DFT results

We ran HSE06 ΔSCF on r2SCAN geometries on N on O's site next to Sr on Zr's site in monoclinic ZrO2 (P21/c) (charge +3, on the O site with 3 Zr at 2.05 to 2.16 Å, atom: Sr with 9 O at 2.20 to 3.12 Å and 1 N at 2.72 Å, part of the defect) (remark: such values missed their lab check, which had only other elements) and found that its Sr 3d binding energy minus that of strontium substituting for zirconium in charge state -2 is 3.02 eV.